First-principles data

| formula | space group | system | functional | result | experiment |
|---|---|---|---|---|---|
| Ti2Ga2O | R-3m | (01-18) surface | DFT (r2SCAN) | vacuum work function 3.83 eV | - |
| cubic indium aluminum arsenide (In7AlAs8) | F-43m | - | the study of doping limits (r2SCAN+rVV10, against HSE06's band edges) | p-type Fermi level limit above Ev -0.44 eV; n-type doping limit (E_CBM − EF) -0.97 eV | - |
| monoclinic magnesium mercury zinc sulfide (Mg2HgZn2S5) | C2 | phosphorus substituting for sulfur | the study of a defect (r2SCAN+rVV10, against HSE06's band edges, with one trapped carrier's self-interaction removed) | defect formation enthalpy at mid-gap EF under the growth conditions most favourable to the defect 2.00 eV | - |
| rhombohedral CoPdPt intermetallic | R-3m | (0001) face | RPBE | ΔE_ads of undissociated O2 at the RPBE level -0.26 eV | - |
| hexagonal boron phosphide | P6_3mc | - | r2SCAN+rVV10 | modulus of rigidity (G) 174 GPa; tensile modulus 391 GPa | BP (F-43m): shear modulus = 136 GPa, Young's modulus = 324 GPa |
| orthorhombic Ba23YBiTh7S56 | Amm2 | - | r2SCAN+rVV10 | E_f -1.97 eV/atom | - |
| CsGaGe4Se10 | I-4 | - | hybrid DFT (HSE06) | computed band gap 2.84 eV | - |
| hexagonal indium aluminum sulfide (InAlS2) | P6_3mc | - | evGW0 from r2SCAN | minimum direct band gap (evGW0) 3.18 eV | - |